DFT results

We ran LAK on NbMoSn4 (I4/mcm) and found that its average DOS within approximately ±0.4 eV of the Fermi level is 0.583 states/eV per atom. When C_i^0 in La3YGa4 (P4/mmm) (cell size N_atoms = 32) is calculated with r2SCAN meta-GGA, the average DOS within approximately ±0.4 eV of the Fermi level is 0.557 states/eV per atom. When Heusler ZrRu2Sn is calculated with HSE06 hybrid DFT, the average DOS within approximately ±0.4 eV of the Fermi level is 0.056 states/eV per atom. We ran rMGGAC on SrRh6Sb3As (P-6m2) and found that its average DOS within approximately ±0.4 eV of the Fermi level is 0.457 states/eV per atom. When Ru_Ti^0 in TiTaMoRu (F-43m) (cell size N_atoms = 32) is calculated with HSE06 hybrid DFT, the average DOS within approximately ±0.4 eV of the Fermi level is 0.482 states/eV per atom. When Sr3HfV2O9 (P-3m1) is calculated with DFT-LDA, the average DOS within approximately ±0.4 eV of the Fermi level is 0.300 states/eV per atom and the maximum site-projected spin moment is 0.001 μ_B. We ran HSE06 hybrid DFT on Al_Si (next to 1 Fe, 7 Hf and 1 Si) in Hf2FeSi2 (C2/m) (1 of 12 replaced) and found that its average DOS within approximately ±0.4 eV of the Fermi level is 0.297 states/eV per atom. We ran rev-vdW-DF2 on Mo (Im-3m) and found that its average DOS within approximately ±0.4 eV of the Fermi level is 0.700 states/eV per atom. When A15 Nb3Te is calculated with WC, the average DOS within approximately ±0.4 eV of the Fermi level is 0.546 states/eV per atom. We ran rev-vdW-DF2 on BaMg5Al2 (Immm) and found that its average DOS within approximately ±0.4 eV of the Fermi level is 0.438 states/eV per atom. We ran EV93 on Ge_Al^0 (site 1 of 3) in Al5Ge (Cmmm) (cell size N_atoms = 36) and found that its average DOS within approximately ±0.4 eV of the Fermi level is 0.396 states/eV per atom. We ran r2SCAN meta-GGA on Cl_S (next to 3 Cu and 1 S) in NaCu4S4 (P-3m1) (25% Cl doping) and found that its average DOS within approximately ±0.4 eV of the Fermi level is 0.734 states/eV per atom. When Ir substituting for Co (site 3 of 3) in TaCo3 (I4/mmm) (1 in 24) is calculated with DFT-LDA, the average DOS within approximately ±0.4 eV of the Fermi level is 1.279 states/eV per atom. When B2 PdCu is calculated with r2SCAN+D3(BJ)+SOC (remark: doubtful: the average over energy may be far from the value at the Fermi level itself, and can even change the other way), the average DOS within approximately ±0.4 eV of the Fermi level is 0.973 states/eV per atom. We ran mBEEF on Pt_W in tungsten diarsenide (C2/m) (5% Pt doping) and found that its average DOS within approximately ±0.4 eV of the Fermi level is 0.386 states/eV per atom. We ran DFT (PBEsol) on V_Hf^0 (12-fold site) in Hf4Co7Ge3Si3 (R3m) (cell size N_atoms = 34) and found that its average DOS within approximately ±0.4 eV of the Fermi level is 0.484 states/eV per atom. When 1T-hafnium ditelluride is calculated with SOGGA, the average DOS within approximately ±0.4 eV of the Fermi level is 0.278 states/eV per atom. We ran vdW-DF3-opt1 on V_Bi^0 (site 2 of 2) in Sc4PAsBi2 (P2/m) (cell size N_atoms = 32) and found that its average DOS within approximately ±0.4 eV of the Fermi level is 0.420 states/eV per atom. When Hf2Te3Se5 (Pm) is calculated with DFT-LDA, the average DOS within approximately ±0.4 eV of the Fermi level is 0.201 states/eV per atom. When Mo_W in TaV2W2Si10 (I4/mmm) (12.5% Mo doping) is calculated with rMS-RPBEl, the average DOS within approximately ±0.4 eV of the Fermi level is 0.281 states/eV per atom. When Ga_Al in SrRhAl4Si2 (P4/mmm) (1 of 16 replaced) is calculated with mBEEF, the average DOS within approximately ±0.4 eV of the Fermi level is 0.221 states/eV per atom. We ran HSE06 hybrid DFT on Zn_Ir in IrGe4 (P3_121) (1 of 6 replaced) and found that its average DOS within approximately ±0.4 eV of the Fermi level is 0.226 states/eV per atom. We ran WC on Al substituting for Ni (14-fold site) in Ni2Ge (P63/mmc) (25% Al) and found that its average DOS within approximately ±0.4 eV of the Fermi level is 0.376 states/eV per atom. We ran r2SCAN meta-GGA on In6AlP3As4 (Cm) and found that its average DOS within approximately ±0.4 eV of the Fermi level is 0.411 states/eV per atom. When SrNi4Cu8 (I4/mmm) is calculated with optB88-vdW, the average DOS within approximately ±0.4 eV of the Fermi level is 0.623 states/eV per atom. When C_i^0 in VTaC2 (P3) (cell size N_atoms = 36) is calculated with r2SCAN+SOC, the average DOS within approximately ±0.4 eV of the Fermi level is 0.420 states/eV per atom. When Cu6ZnO8 (Fm-3m) is calculated with DFT-LDA, the average DOS within approximately ±0.4 eV of the Fermi level is 0.474 states/eV per atom. We ran DFT (PBEsol) on Al_Nb in body-centered cubic niobium (1 of 32 replaced) and found that its average DOS within approximately ±0.4 eV of the Fermi level is 1.282 states/eV per atom. We ran r2SCAN meta-GGA on Hf3ZrTi4Pd4 (I4mm) and found that its average DOS within approximately ±0.4 eV of the Fermi level is 0.691 states/eV per atom and its mixing energy relative to ZrTiPd and HfTiPd in the P4/mmm structure is 0.299 meV atom⁻¹. When IrRhGe4 (I4_1/amd) is calculated with HSE12+SOC, the average DOS within approximately ±0.4 eV of the Fermi level is 0.303 states/eV per atom. We ran BEEF-vdW on B2 TiRu and found that its average DOS within approximately ±0.4 eV of the Fermi level is 0.321 states/eV per atom. We ran DFT (PBEsol) on VFe5Pd2 (I4/mmm) (remark: doubtful) and found that its average DOS within approximately ±0.4 eV of the Fermi level is 0.891 states/eV per atom, its electron spin polarization in an energy window around EF is -46.15 % and its maximum site-projected spin moment is 2.331 μ_B.